First-principles data

compound; space group; system; method; Λ_median of heat-carrying phonons [nm]; median heat-carrier speed [km s⁻¹]; median τ of heat-carrying phonons [ps]
rhombohedral O₆RhScSr₃; R3̄c; at 300 K; r2SCAN; 22; 3.3; 6.8